Computed values

Si3As2 [C2/m] was studied in HSE, where its computed minimum direct energy gap equals 0.47 eV.

When LiBiO3 (Pccn) is measured, the optical gap is 1.63 eV (diffuse reflectance). Within HSE, LiBiO3 [C2/m] is found to have a computed minimum direct energy gap of 2.56 eV.

Within HSE, NaLaS2 [P2/m] is found to have a computed minimum direct energy gap of 2.82 eV.

K4Ca(CN2)3 [Im-3m] was studied in HSE, where its computed minimum direct energy gap equals 5.22 eV, its crystal density equals 2.34 g cm⁻³ and its decomposition energy (negative if stable) equals 35 meV/atom.